Crystal  Symmetry  Case  Functional  Remark  Er–O distance to the 3 nearest O neighbors [angstrom]  Longitudinal force constant ΦL(Er–O) for the 3 O atoms nearest to Er [eV/Å²]  Interatomic distance r between Er and its 4th–6th closest O atoms [angstrom]  Bond-stretching force constant k between Er and its 4th through 6th closest O atoms [eV/Å²]
IGZO  R3m, No. 160  erbium substituting for indium, ordered model, neutral  DFT-PBEsol  its small supercell probably lowers the symmetry  2.22  4.7  2.27  2.9